With DD-PBE0, we obtain for interstitial H in amorphous In-Ga-Zn-O with an In:Ga:Zn atomic ratio of 2:1:1 (realization no. 2 of the 171-atom cell, electron chemical potential at the CBM, atomic reference ½H2) (remark: a learned potential made the glass; the activation energy is too high, to judge by measurements) a sum of the lowest formation energy and the long-range migration barrier, charge +1 of 0.49 eV.
Calculations on hydrogen interstitial in melt-quenched amorphous InGaZnO4 (270 K/ps) (realization no. 8 of the 168-atom cell, electron chemical potential at the CBM, atomic reference ½H2) with HSE06 (relaxed in HSE06) (remark: a learned potential made the glass; the activation energy is too high, to judge by measurements) yield a sum of the lowest formation energy and the long-range migration barrier, charge +1 of 0.31 eV.
With DD-PBE0, we obtain for interstitial hydrogen in amorphous indium gallium oxide (In:Ga = 1:2) (realization no. 2 of the 180-atom cell, electron chemical potential at the CBM, atomic reference ½H2) (remark: a learned potential made the glass; the activation energy is too high, to judge by measurements) a sum of the lowest formation energy and the long-range migration barrier, charge +1 of 0.99 eV.
With DD-PBE0, we obtain for V_O in a-Ga-Zn-O (Ga:Zn = 1:1) (realization no. 1 of the 162-atom cell, electron chemical potential at the CBM, atomic reference ½O2) (remark: a learned potential made the glass; not checked against measurements) a sum of the lowest formation energy and the long-range migration barrier, charge +2 of 5.88 eV.